Calculated properties

Crystal  Symmetry  System  Theory  Hole mass (harmonic mean over directions) [m_e]  Energy relative to the unstrained cell [meV/atom]  Uniaxial stress, positive in tension [GPa]
trigonal AlBN2  P3m1  -0.75% uniaxial deformation along [1-100]  PBE+D4  0.828  0.514  -2.703